DFT results

According to RPBE//r2SCAN+rVV10, the reaction C4H10O3P* + H2O → BuPO3H2 + OH* at a full inhibitor layer of butylphosphonic acid (bound by BuPO3H2 → PC4H10O3* + ½ H2; 5.6 per nm²) on TiN(100) (clean surface) (1.78 nm² surface unit cell) (remark: r2SCAN+rVV10 missed its lab check on layers' densities and losses) has a reaction energy (from the separated reactants to the adsorbed products) of 1.89 eV, a reaction energy (from the separated reactants to the separated products) of -1.01 eV and a desorption energy of the gaseous product of -2.90 eV.
At the r2SCAN+rVV10 level, the reaction Hf(NMe2)4 → HfC8H24N4(H)* (in which the surface's O-H bond parts, with what it took from the surface in brackets; Hf(NMe2)4 = tetrakis(dimethylamido)hafnium) at a full inhibitor layer of 1,2-ethanedithiol (bound by ethanedithiol + OH* → C2H5S2* + H2O; 3.3 per nm²), less one molecule per cell, on a-HfO<sub>2</sub> with an OH site density of 6.7 sites/nm² (1.19 nm² surface unit cell) (remark: not checked against measurements; one patch of a glass that a learned potential made) shows a reaction energy (from the separated reactants to the adsorbed products) of -1.75 eV.
According to r2SCAN+rVV10, MoCl5 adsorbed on a full inhibitor layer of (3-aminopropyl)triethoxysilane (bound by APTES → SiC7H18NO2* + C2H5O*; 1.3 per nm²) on W (110), bare (1.48 nm² surface unit cell) (remark: not checked against measurements; the adsorbed precursor is ionized, so this holds only at about one per cell; the reference layer relaxed to a lower form) has a molecular adsorption energy (negative if bound) of -2.74 eV.
According to r2SCAN+rVV10, the reaction Co(CO)3(NO) → Co(CO)2(NO)* + CO at a full inhibitor layer of (dimethylamino)trimethylsilane (bound by SiMe3(NMe2) + H* → SiC3H9* + C2H7N; 0.7 per nm²) on methylated a-SiO<sub>2</sub> (SiOCH model) with 2.8 Si-CH<sub>3</sub> and 1.4 OH per nm² (1.45 nm² surface unit cell) (remark: not checked against measurements; from a constrained structure, not a true saddle; one patch of a glass that a learned potential made; the slab may have a lower form) has a transition-state energy (relative to the separated reactants) of 1.05 eV, an activation barrier (from the adsorbed state) of 1.60 eV and a shift of the transition-state energy by the inhibitor (inhibited less uninhibited surface, each at its best site) of 0.03 eV.